Computed values

Calculations on Cu2CrS4 (I-42m) (at 8 GPa) with rVV10 yield a lowest optical phonon frequency at Γ (imaginary shown as negative) of 93.27 1/cm.

Calculations on Sn2Si7C (R3m) (+0.75% (0001) biaxial strain) with MACE-MPA-0 (machine-learned potential) yield a lowest optical phonon frequency at Γ (imaginary shown as negative) of 46.61 1/cm.

Calculations on CsNaHgS2 (I-4m2) with LDA+U yield a lowest optical phonon frequency at Γ (imaginary shown as negative) of 47.35 1/cm.

With DFT-PBEsol, we obtain for Be2SeTe (I-42d) (ε_biax = +2.25% in the (100) plane, all other strains zero) a lowest optical phonon frequency at Γ (imaginary shown as negative) of 109.4 1/cm, a relative permittivity ε_r (electronic contribution, averaged over directions) of 6.885 and a static refractive index n(0) averaged over directions of 2.624.

With PET-OMat-S (machine-learned potential), we obtain for HfZr3Pd2 (P4mm) a lowest optical phonon frequency at Γ (imaginary shown as negative) of 64.36 1/cm.

Calculations on Mo3Ni2 (C2/m) with DFT-PBEsol yield a lowest optical phonon frequency at Γ (imaginary shown as negative) of 123.7 1/cm.

Calculations on ScZnGaIn (Pmmm) with DFT-PBEsol yield a lowest optical phonon frequency at Γ (imaginary shown as negative) of 89.67 1/cm.

Calculations on Lu2RuNi3 (R-3m) (-3.6% (10-10) biaxial strain) with DFT-r2SCAN yield a lowest optical phonon frequency at Γ (imaginary shown as negative) of 103.9 1/cm.